Compound  Space group  System  Method  Result
Co5Fe2Ni5  C2/m, no. 12  -1% isotropic strain within the (010) plane  PET-OMat-S (machine-learned potential)  mean atomic volume 10.9 Å³ per atom
Ba2O8Sr4Ti  I4/mmm, no. 139  -  r2SCAN meta-GGA  a-axis length 7.241 Å; unit-cell edge length c 10.34 Å; theoretical density 4.905 g/cm^3; mean nearest-neighbor separation 2.322 Å
Ga5InSr2Zn2  C2, no. 5  -  r2SCAN meta-GGA  electronic DOS in a window of about ±0.2 eV centered on the Fermi energy 0.327 states/eV per atom
C2H4N2S2  P21/c, no. 14  at 4 GPa  vdW-DF-cx  CBM effective mass 1.56 m_0